DFT results

## cubic RuCoGaSi [F$\bar{4}$3m, cubic], $\mathrm{Ga_{Co}}$ (q = 0), supercell of 32 atoms
BLYP results
DOS within ~0.4 eV of E$_F$: 0.511 states/eV per atom

## orthorhombic NaBaTa$_2$O$_6$ [Cmmm, orthorhombic]
HISS results
DOS within ~0.4 eV of E$_F$: 0.153 states/eV per atom